Zr-Cu-Zn compound ZrCu4Zn (space group #216) by r²SCAN => Poisson's ratio (Voigt–Reuss–Hill average) 0.308, longitudinal wave velocity of the polycrystalline aggregate 5.294 km s⁻¹, polycrystalline transverse sound velocity 2.787 km s⁻¹, ΘD (elastic) 389.0 K